ordered Si0.5Ge0.5 (No. 194) / PET-OMat-S (machine-learned potential) (remark: doubtful: it relaxed to a cell whose proportions differ from the given one's by over 8%) / energy difference ΔE with respect to the I-4m2 phase 40.75 meV atom⁻¹